Simulation summary

Task: estimate the DFT-PBEsol result for trigonal ScYAl2O6 (P-3m1, No. 164).
Answer: volume 11.0 Å³ per atom

Q: What does DFT-PBEsol give for HfWTi3C5 (R3m)?
A: The volume is 10.4 Å³ per atom.